Within DFT-PBEsol, Y3Si in Pm-3m is found to have a calculated band gap of 0.0 eV.
trigonal TiNb3S8 in P-3m1 ((0001) plane strained biaxially by -3%) was studied in DFT (LDA), where its density of electronic states g(E) within roughly 0.4 eV on either side of the Fermi level equals 0.456 states/eV per atom.